monoclinic zirconium dioxide in No. 14, C_{O}-V_{O} associate, charge 0, on the O site with 3 Zr at 2.05 to 2.16 Å and the O site with 4 Zr at 2.15 to 2.27 Å, atom: Zr with 5 O at 2.07 to 2.32 Å and 1 C at 2.09 Å, 2.1 Å from the defect | r²SCAN | ground-state Bader charge of Zr 2.44 e | Δq_Bader(Zr) relative to the pristine bulk -0.22 e